Calculations on vacancy-ordered double perovskite cesium tellurium iodide (+3.6% shear strain between [110] and [001]) with PBEsol yield an average nearest-neighbor distance of 3.181 Å, a minimum first-shell distance around Cs of 4.050 Å and a longest Cs–X distance (X = first-shell neighbor) of 4.161 Å. With LDA, we obtain for CsCl-type cobalt monosilicide (Pm-3m) (+3.6% biaxial strain in the (111) plane) a DOS near EF (about ±0.2 eV) of 0.865 states/eV per atom, an avg. Fermi velocity vF of 2.478 10⁵ m/s, a spin polarisation in the vicinity of the Fermi level of -55.44 %, a maximum local spin moment of 0.496 Bohr magnetons, an energy relative to the unstrained structure of 25.69 meV per atom and an average in-plane stress (σxx + σyy)/2 (tensile > 0) of 11.13 GPa.